Calculated properties

When the ligand transfer F* + Sn(CH3)4 → CH3* + SnF(CH3)3, which hands CH3 to a top Si atom (originally bonded to 3 O and 1 F) on α-cristobalite SiO2(101), θ(F) = 4.9 nm⁻² (1.63 nm² slab cell) is calculated with r2SCAN+rVV10 (remark: this method missed its lab check on barriers), the energy barrier from the adsorbed state is 1.77 eV, the energy of the TS referenced to the separated reactants is 1.35 eV, the activation energy of the reverse reaction, measured from the adsorbed products is 1.69 eV and the effective activation energy E_a,eff (largest uphill climb from any state to a later one, desorption included) is 1.77 eV.